* stepped silicon (001)-(2×1) surface, nonrebonded SB edge structure, all other surface sites capped by H, reaction SiH4(g) → SiH3* + H* (dissociative adsorption) at two neighbouring atoms of a step's edge (bare Si and bare Si), 4.73 nm² supercell: r²SCAN+rVV10 formed Si-Si bond length in the final state (FS) 2.35 angstrom, d_H-Si (new bond, final state) 1.50 angstrom